{"compound": "the reaction HCHO* → CH2* + O* on Mo(110) precovered with 6.2 I per nm²", "system": "1.12 nm² cell", "method": "rev-vdW-DF2", "C-O bond length in the transition state (breaking bond) [Å]": 1.81, "magnitude of the imaginary frequency at the transition state in the rigid-slab approximation [1/cm]": 503, "Q_ads^TS (Bader, net) [e]": -1.20, "ZPE correction to Ea,fwd [eV]": -0.10}